{"formula": "MnP-type nickel monosilicide", "case": "(011) surface, slab: large", "xc": "r2SCAN", "adsorption energy of H by r2SCAN [eV]": -0.78, "adsorption energy of S by r2SCAN [eV]": -1.32, "adsorption energy of H less that of S by r2SCAN [eV]": 0.54}
{"formula": "Cu4ZnAl", "sg": "Amm2", "case": "slab: large", "xc": "r2SCAN", "adsorption energy of H by r2SCAN [eV]": -0.19, "adsorption energy of CH3 by r2SCAN [eV]": 0.75}
{"formula": "Ni11Ru11Al20Te2", "sg": "P-4m2", "case": "(001) surface, slab: large", "xc": "r2SCAN", "adsorption energy of H by r2SCAN [eV]": 0.05, "adsorption energy of OOH by r2SCAN [eV]": 4.59, "adsorption energy of H less that of OOH by r2SCAN [eV]": -4.54}
{"formula": "Cu8I8Ir4Te7", "sg": "P3m1, trigonal", "case": "(0001) surface, slab: large", "xc": "r2SCAN", "adsorption energy of H by r2SCAN [eV]": -0.10, "adsorption energy of S by r2SCAN [eV]": -0.73, "adsorption energy of H less that of S by r2SCAN [eV]": 0.63}
{"formula": "Nb-Ni-Cu compound Nb2Ni5Cu", "sg": "Pm, monoclinic", "case": "(001) surface", "xc": "r2SCAN", "adsorption energy of H by r2SCAN [eV]": -0.71, "adsorption energy of N by r2SCAN [eV]": -0.99, "adsorption energy of H less that of N by r2SCAN [eV]": 0.28}
{"formula": "Ni-Pb-Bi compound Ni2Pb3Bi4", "sg": "Pmn2_1, orthorhombic", "case": "(001) surface, slab: large", "xc": "r2SCAN", "adsorption energy of H by r2SCAN [eV]": 0.49}
{"formula": "BCo3GeY", "sg": "P6/mmm, hexagonal", "case": "(0001) surface", "xc": "r2SCAN", "adsorption energy of H by r2SCAN [eV]": -0.63, "adsorption energy of S by r2SCAN [eV]": -2.19, "adsorption energy of H less that of S by r2SCAN [eV]": 1.56}
{"formula": "Nb-In-Al compound Nb2In4Al", "sg": "P4/mbm, tetragonal", "case": "slab: large", "xc": "r2SCAN", "remark": "−0.51 eV on another face", "adsorption energy of H by r2SCAN [eV]": -1.22}